Calculated properties

* polar o-Hf0.5Zr0.5O2(001) (space group Pca2_1) between TaN(001) electrodes in short circuit, cation-ordered monodomain film of 8 cation layers, rocksalt TaN electrodes strained to the film lattice, sharp interfaces, P relative to cubic fluorite: RPBE on r2SCAN+rVV10 geometries (remark: not checked against measurements; the electrode is strained by up to 6.9%) out-of-plane electric field in the film (negative when opposite to the polarization) -2.4 MV/cm